Computed values

cubic Cs2HgFeCl6 (Fm-3m) by r2SCAN+rVV10 -> total magnetic moment per atom 0.41 μB/atom
trigonal PbBiTe4 (P-3m1) by r2SCAN+rVV10 -> total magnetic moment per atom 0.00 μB/atom
Sr2TlBi5 (I4/mmm) by r2SCAN meta-GGA -> total magnetic moment per atom 0.00 μB/atom
BaLaMnMoO6 (R3) by r2SCAN+U -> total magnetic moment per atom 0.00 μB/atom